Simulation summary

| Compound | Space group | System | Theory | Remark | Calculated band gap [eV] | measured |
|---|---|---|---|---|---|---|
| Zr2Ti2Hf3Si5 | C2 | at 6 GPa | r2SCAN+rVV10 | - | 0.00 | - |
| Al2O3 | R-3 | +1% strain applied along the [0001] axis | r2SCAN | - | 6.71 | unstrained Al2O3 (phase not stated): band gap = 8.8 eV (approximate) |
| ordered Ge0.625Si0.375 | R3m | +1.5% strain applied along the [0001] axis | LDA | - | 0.42 | - |
| CuAu-ordered Ga0.5Al0.5N | P-4m2 | at 12 gigapascals | PBEsol | - | 3.21 | - |
| SnSb2Te4 | I-4m2 | - | HSEsol | - | 0.00 | - |
| GeScSb3S7 | P3m1 | -1% strain applied along the [0001] axis | HSE06 | - | 0.98 | - |
| ZrS2 | - | sheet | HSE06@PBE | - | 2.19 | - |
| ZrWS4 | I-4 | - | r2SCAN+rVV10 | - | 0.00 | - |
| VYS6 | - | sheet, both in-plane lattice constants changed by +4.8% | r2SCAN+rVV10 | - | 0.00 | - |
| ordered Si0.5Ge0.375Sn0.125 | Pm | (001) plane strained biaxially by +2% | HSE06 | doubtful: the step to a band edge, which was taken from another method's bands, may not hold here | 0.57 | - |
| CoPtB2 | I-4m2 | - | PBE | - | 0.00 | - |
| ordered W0.5Mo0.5Si2 | P2 | - | revPBE | - | 0.00 | - |
| MoRu11 | Pmm2 | +2% strain applied along the [100] axis | MS2 | - | 0.00 | - |
| GeSc2Se2Te2 | I-4m2 | - | mBJ | - | 0.39 | - |
| WSe3 | P4/ncc | (001) plane strained biaxially by -1% | optB88-vdW | - | 0.45 | - |
| AlGaMg3O6 | R3m | +1.5% strain applied along the [0001] axis | PBE+rVV10L | - | 3.08 | - |